orthorhombic PdNiInSb(100) slab (Pmn2<sub>1</sub>), 7.3 Å thick layer
functional: r2SCAN
computed band gap: 0.0 eV

CoPd, film with its surfaces parallel to the (11-20) planes, t ≈ 8 Å, outermost Pd atoms replaced with Fe
functional: PBE
computed band gap: 0.0 eV

Al4HfZrC5 (R3m), neutral C vacancy (site 1 of 5), 33-atom cell, from the pure elements
functional: PBEsol
formation energy: 0.8 eV

monoclinic Ga<sub>5</sub>AlP<sub>6</sub> (Cm)
functional: PBE
volume: 21 Å³/atom

hexagonal Ni<sub>3</sub>N(11-20) slab (P6<sub>3</sub>22), 11.5 Å thick layer
functional: PBEsol
work function: 4.3 eV

Mg2Mo3O8 (P63mc), neutral O vacancy (next to 1 Mg and 2 Mo), 26-atom cell
functional: WC
remark: doubtful: the average over energy may be far from the value at the Fermi level itself, and can even change the other way
density of states within about 0.4 eV of the Fermi level: 0.185 states/eV per atom

cubic NbC(110) slab (F-43m), 13.7 Å thick layer
functional: PBE
mean distance to the nearest neighbour: 2.060 Å
distance between the film's outermost nuclei: 12.01 Å
shortest distance between two atoms: 2.021 Å

orthorhombic ScNiSi(010) slab (Pnma), 4.0 Å thick layer
functional: PBE
surface energy: 1.8 J/m2

orthorhombic Mg<sub>2</sub>HgZnO<sub>4</sub> (Amm2), neutral Zn-on-Hg antisite defect, 32-atom supercell
functional: HSE06
computed widest gap near the Fermi level: 2.273 eV
computed gap between filled and empty levels: 2.273 eV

vacancy-ordered double perovskite Cs2SnCl6 (Fm-3m), neutral Sn interstitial, 36-atom cell, from the pure elements
functional: SevenNet-0+D3(BJ) (machine-learned potential)
formation energy: 0.1 eV

rhombohedral AlBAs<sub>2</sub> (R3m)
functional: HSE06
computed smallest direct gap: 1.211 eV

cubic LiAlCo<sub>4</sub>Se<sub>8</sub> (F-43m), neutral Se vacancy defect (next to 1 Al and 3 Co), 28-atom supercell
functional: PBEsol
computed gap between filled and empty levels: 0.069 eV

tetragonal AlCu(110) slab (P4/mmm), 4.0 Å thick layer
functional: RPBE+D3
work function: 4.4 eV

monoclinic Sb<sub>2</sub>SSeI<sub>2</sub> (P2<sub>1</sub>/m), neutral Se vacancy defect, 24-atom supercell
functional: r2SCAN+D3(BJ)+SOC
computed widest gap near the Fermi level: 1.394 eV
computed gap between filled and empty levels: 1.394 eV

rhombohedral SnSi<sub>5</sub>C<sub>6</sub> (R3), Bi substitutional on Sn, 1/4 substitution
functional: revPBE
remark: doubtful: it includes the strain energy of another functional's geometry
substitution energy: 3.3 eV

rhombohedral ZnGePAs (R3m)
functional: PBEsol
density of states within about 0.2 eV of the Fermi level: 0.236 states/eV per atom
mean Fermi velocity: 4.323 10⁵ m/s